Mn1 Rh1 Si1 (Pnma, #62)
functional: r2SCAN
largest atomic moment: 3.76 μB
magnetisation: 1.07 T
size of the spin polarisation at Fermi level: 7 %
lead of parallel spins over the best other order: 4 meV per magnetic atom

(10-12)-oriented B1 Sb1 Zr2 surface (P6<sub>3</sub>/mmc, #194)
functional: r2SCAN
surface energy: 1.6 J/m²

Rb3 S2 Se1 (P-62m, #189), temperature: 300
functional: Boltzmann equation in PBEsol
mean width of the phonons, as a share of their frequency, at 300 K by the Boltzmann equation in PBEsol: 15.75 %

Ge1 N1 Ti3 (Cmcm, #63)
functional: r2SCAN
phonon-limited resistivity at 300 K along the best direction in r2SCAN, with any correction for spin-orbit coupling: 16.15 μΩ cm

Ti4WC5 (R-3m)
functional: r2SCAN
bulk modulus: 287 GPa

Lu2 O6 W1 (P4<sub>2</sub>/mnm, #136)
functional: r2SCAN
lattice thermal conductivity along a at 300 K by the Boltzmann equation in r2SCAN: 10.72 W/(m K)
lattice thermal conductivity along b at 300 K by the Boltzmann equation in r2SCAN: 10.72 W/(m K)
lattice thermal conductivity along c at 300 K by the Boltzmann equation in r2SCAN: 11.82 W/(m K)
free path beyond which half of the heat is carried at 300 K by the Boltzmann equation in r2SCAN: 42.0 nm
mean lattice thermal conductivity with one isotope of each element at 300 K by the Boltzmann equation in r2SCAN: 11.16 W/(m K)
share of the heat-carrying phonons' scattering that is by four-phonon collisions at 300 K by the Boltzmann equation in r2SCAN: 7.5 %

Ag2InAlSe4 (I-4)
functional: r2SCAN
lattice thermal conductivity in its best direction at 300 K by the Boltzmann equation in r2SCAN: 0.69 W/(m K)

Ba1 Ca1 Ga4 O8 (Imm2, #44)
functional: HSE06, on the structure from r2SCAN
electronic permittivity in HSE06: 3.17

Bi2 Cl1 Nd1 O4 (P4/mmm, #123)
functional: HSE06
lattice thermal conductivity in its best direction at 300 K by the Boltzmann equation in HSE06: 6.54 W/(m K)

Cu2 Te3 Ti1 (C2/m, #12)
functional: r2SCAN+rVV10
bulk modulus: 51 GPa

Au1 Ba2 Cd5 (Cmcm, #63)
functional: r2SCAN
magnetic moment: 0.0 μB per atom

Sb4 Te3 (R-3m, #166)
functional: r2SCAN+rVV10
magnetic moment: 0.0 μB per atom

Fe5 Ni7 (P4/mmm, #123)
functional: r2SCAN
volume: 11 Å³ per atom

Bi3 O2 S3 (C2/m, #12)
functional: HSE06
calculated least direct gap: 0.92 eV

Ag1 Al1 S4 Zn2 (I-42m, #121)
functional: r2SCAN
formation energy: -0.9 eV per atom

(10-14)-oriented Ce1 Rb1 Te2 surface (R-3m, #166)
functional: r2SCAN+rVV10
ionization energy: 4.0 eV

S3 Tm4 (R-3m, #166)
functional: r2SCAN+rVV10
density: 8.50 g/cm³
energy above competing phases: 22 meV/atom
states at Fermi level: 0.35 per eV per atom

Al3 N4 Sc1 (Cm, #8)
functional: r2SCAN
shear modulus: 90 GPa
Young's modulus: 233 GPa

CsNbWO6 (Ima2)
functional: r2SCAN
formation energy: -2.7 eV per atom

Ir1 Mn2 (Cmmm, #65)
functional: r2SCAN
magnetic moment: 0.0 μB per atom

Bi1 Cu3 Se4 (I-42m, #121)
functional: Boltzmann equation in r2SCAN
share of the lattice thermal conductivity that is tunnelling between modes at 300 K by the Boltzmann equation in r2SCAN: 4.21 %
mean width of the phonons, as a share of their frequency, at 300 K by the Boltzmann equation in r2SCAN: 2.61 %

In3 N2 Y7 (Cmmm, #65)
functional: r2SCAN
density: 5.93 g/cm³
energy above competing phases: 39 meV/atom
cohesive energy: 4.85 eV/atom
states at Fermi level: 0.39 per eV per atom

Sc2Ti2O7 (C2/m)
functional: PBEsol
magnetic moment: 0.0 μB per atom

Cs2 Li2 O4 Si1 (P-1, #2)
functional: r2SCAN
shear modulus: 22 GPa
Young's modulus: 57 GPa